According to transition-state theory on HSE06-D3(BJ)//r²SCAN+rVV10, dichlorobis(cyclopentadienyl)hafnium adsorbed on a full inhibitor layer of acetic acid (bound by AcOH + OH* → C2H3O2* + H2O; 3.4 per nm²), less one molecule per cell, on amorphous SiO2 film surface with an areal OH density of 4.1/nm² (surface cell area 1.45 nm², p = 10 Pa) (remark: not checked against measurements; one patch of a glass that a learned potential made; the slab has a lower form; with estimated vibrations) has a log10 θ_mol,eq (fractional, non-reactive) at 250 °C of -4.2.

According to transition-state theory on optB88-vdW//r²SCAN+rVV10, (cyclopentadienyl)tris(dimethylamido)hafnium adsorbed on a full inhibitor layer of hexanethiol (bound by HexSH → C6H13S* + ½ H2; 6.1 per nm²), less one molecule per cell, on clean W(110) surface (in-plane cell area 1.48 nm²) (remark: not checked against measurements; the reference layer relaxed to a lower form; with estimated vibrations) has an Arrhenius activation energy E_a,des for desorption of the intact molecule, T = 250 °C of 0.92 eV, a log10 of the rate constant for non-dissociative desorption in s⁻¹ at 150 °C of 8.1, a log10 of the rate constant for non-dissociative desorption in s⁻¹ at 250 °C of 10.2 and a log10 of the rate constant for non-dissociative desorption in s⁻¹ at 350 °C of 11.6.

At the r²SCAN+rVV10 level, the band of the bend of CH bonded to two C and Ru (mixed with the C-C stretch of CH bonded to two C and Ru; the 4th highest in wavenumber of 6 such; 2 modes per cell) at the reacting site after the step Si-H* + RuCp2 → Si-Ru(C5H5)* + CpH on H-terminated Si(100)-(2×1) (one H per dimer atom) (1.2 nm² per periodic cell) (remark: the product may have lower forms) shows an intensity-weighted ⟨ν̃_harm⟩ of 1010 cm^-1 and a harmonic wavenumber after deuteration (H → D) of 775 cm^-1.

At the ωB97M-V//r²SCAN+rVV10 level, a full inhibitor layer of acetylacetone (enol) (bound by Hacac + OH* → C5H7O2* + H2O) on hydroxylated monoclinic ZrO2 (-111) surface with a bridging OH density of 4.5 nm⁻² (lateral cell area 1.33 nm², 3.0 molecules per square nanometre) (remark: r2SCAN+rVV10 missed its lab check on layers' densities and losses) shows a mean energy of reaction per molecule of -1.02 eV and a reaction energy for reinstating the most weakly bound molecule in the layer of -0.77 eV.

At the DD-PBE0 on HSE06 geometries level, interstitial F next to interstitial H in monoclinic HfO2 in P21/c (charge +1, spin 1/2, about C1 symmetry, nucleus: Hf with 7 O at 2.05 to 2.24 Å, 3.06 Å from the atom with the most spin) shows a net spin within the atom's Voronoi cell of -0.006 electrons.

At the r²SCAN ΔSCF level, a silicon–vacancy defect pair (Si_Al–V_O) in α-aluminum oxide in R-3c (charge +1, atom: Al with 5 O at 1.85 to 1.96 Å, 1.9 Å from the defect) (remark: such values missed their lab check, which had only other elements) shows an Al 2p BE shift vs. pristine crystal of 0.19 eV, an initial-state contribution to the Al 2p core-level shift relative to the perfect crystal of 0.64 eV and a screening contribution to the Al 2p binding-energy shift with respect to the pristine crystal of -0.45 eV.

According to DFT (r2SCAN), substitutional N on the O site in amorphous In-Ga-O (In:Ga = 2:1) (per-site values, averaged) (remark: a learned potential made the glass; not checked against measurements, and a related check on crystals missed; the RPA puts such levels lower in energy) has an E_c − ε(+/−) of 0.38 eV.

At the LAK on r²SCAN geometries level, β-Ga2O3 (space group C2/m) doped with 6.3×10²⁰ cm⁻³ F substituting for 1.11% of the O (periodic supercell, dopant charge state q = 0, site next to 3 Ga (1 on tetrahedral sites), undoped r2SCAN cell parameters, site point group m, SOC not included) (remark: the same calculation in HSE06 missed its lab check; another form is close in energy, and other methods may prefer it) shows a computed bandgap shift upon doping, measured between the host-like band edges of -0.042 eV.